First-principles data

TiWN2 (P4/mmm) by DFT-r2SCAN -> enthalpy of formation -0.87 eV atom⁻¹
TaNiB (Pnma), double counting: fixed, bands: r2scan, kelvin: 600 by r2SCAN+DMFT at 600 K with a fixed double counting -> percentage of magnetic-ion-derived states at the poorer edge of the DMFT gap E_g, reported as 0 if E_g is zero or set by a wide band 0.00 %
GaZr3N5 (P21/m), no spin by DFT-r2SCAN -> V/N 13.0 A^3/atom
CoGaGeO5 (Cc) by r2SCAN+U -> enthalpy of formation -1.73 eV atom⁻¹